Formula  Symmetry  System  Theory  Result  measured
CrSi  P213  -  vdW-DF-cx  enthalpy of formation -0.31 eV/atom  formation enthalpy -60.41 kJ/mol (298.15 K)
PbFCl-type bismuth(III) oxybromide  -  -  rev-vdW-DF2  enthalpy of formation -1.22 eV/atom  formation enthalpy -297 kJ/mol
α-BaZn2As2  Pnma  on the r2SCAN structure  HSE06 with spin-orbit coupling  theoretical min. direct gap 0.71 eV  -
dwornikite (NiSO₄·H₂O)  -  -  rev-vdW-DF2  enthalpy of formation -1.17 eV/atom  -